First-principles data

At the DFT (r2SCAN) level, BaZnGa2Mg [I-4m2] shows an intrinsic resistivity at 300 K of 21.4 uOhm cm.
At the BEEF-vdW level, AlCoIrZr [F-43m] (+2.4% isotropic strain within the (001) plane) shows a density of electronic states g(E) within roughly 0.2 eV on either side of the Fermi level of 0.324 states/eV per atom, an average v_F of 3.907 10⁵ m/s, a DOS spin polarization near E_F of 93.28 %, a maximum site-projected spin moment of 1.052 μ_B, a strain energy E_s of 12.81 meV/atom and a half-trace of the in-plane stress tensor (compression negative) of 5.573 GPa.